First-principles data

Crystal	System	Theory	Remark	Result
amorphous HfO₂ with 6.7×10¹⁴ OH/cm²	reaction O-H* + ZnEt2 → O-ZnEt* + C2H6 (ZnEt2 = diethylzinc) at a full inhibitor layer of aniline (bound by aniline + OH* → C6H6N* + H2O; 4.2 per nm²), 1.19 nm² cell	HSE06-D3(BJ)//r2SCAN+rVV10	not checked against measurements; one patch of a glass that a learned potential made	energy of the transition state with respect to the separated reactants 0.83 eV; energy barrier with respect to the adsorbed state 1.45 eV; shift of the transition-state energy by the inhibitor, inhibited less uninhibited surface, each at its best site 1.28 eV; adsorbed-product state energy with respect to the isolated reactants -1.09 eV; reaction energy including product desorption, relative to the separated reactants -1.24 eV
clean TiN(100)	reaction C3H7O* + H2 → iPrOH + H* at a full inhibitor layer of isopropanol (bound by iPrOH → C3H7O* + ½ H2; 5.0 per nm²), 1.78 nm² cell	rev-vdW-DF2//r2SCAN+rVV10	r2SCAN+rVV10 missed its lab check on layers' densities and losses; the reference surface relaxed to a lower form	energy of the transition state with respect to the separated reactants 0.66 eV; largest on-path barrier, referenced to a local minimum along the path 0.54 eV; adsorbed-product state energy with respect to the isolated reactants 0.63 eV; reaction energy including product desorption, relative to the separated reactants 1.49 eV; energy of desorption of the volatile product 0.86 eV